formula  symmetry  case  functional  DP constant for holes [eV]
Ca3SnSe4  R-3m  temperature: 600, bands: hse06, carriers: holes, doping: 19  strained cells' levels (r2SCAN, without spin-orbit coupling)  1.5
NaSbI4  No. 12  -  strained cells' levels (r2SCAN, without spin-orbit coupling)  1.1
CdI2-type magnesium bromide  No. 164  -  strained cells' levels (r2SCAN, without spin-orbit coupling)  2.6
Sc2TeSe2  No. 71  -  strained cells' levels (r2SCAN, without spin-orbit coupling)  2.6
ordered ZnGeAs0.5P1.5  No. 5  -  strained cells' levels (r2SCAN, without spin-orbit coupling)  1.7
AgAlGeSe4  No. 82  -  strained cells' levels (r2SCAN, without spin-orbit coupling)  1.2
lithium gallium selenide  No. 33  -  strained cells' levels (r2SCAN, without spin-orbit coupling)  1.9
ordered Cd0.5Zn0.5GeP2  No. 82  -  strained cells' levels (r2SCAN, without spin-orbit coupling)  1.6
BaSn3S4  No. 14  temperature: 900, bands: hse06, carriers: holes, doping: 19  strained cells' levels (r2SCAN, without spin-orbit coupling)  1.0
Ag2GaBS4  No. 82  -  strained cells' levels (r2SCAN, without spin-orbit coupling)  2.2
Rb2Sn2S3  P21/c  temperature: 600, bands: hse06, carriers: holes, doping: 19  strained cells' levels (r2SCAN, without spin-orbit coupling)  1.1
CdAlSbSe  Pmn21  temperature: 600, bands: hse06, carriers: holes, doping: 19  strained cells' levels (r2SCAN, without spin-orbit coupling)  3.0
Cu3NbTe2Se2  No. 35  -  strained cells' levels (r2SCAN, without spin-orbit coupling)  0.9
chalcopyrite silver gallium telluride  -  -  strained cells' levels (r2SCAN, without spin-orbit coupling)  2.7
Cu2CdSiSe2S2  No. 31  temperature: 600, bands: hse06, carriers: holes, doping: 19  strained cells' levels (r2SCAN, without spin-orbit coupling)  1.4
stannite Cu2CdSiTe4  I-42m  -  strained cells' levels (r2SCAN, without spin-orbit coupling)  2.2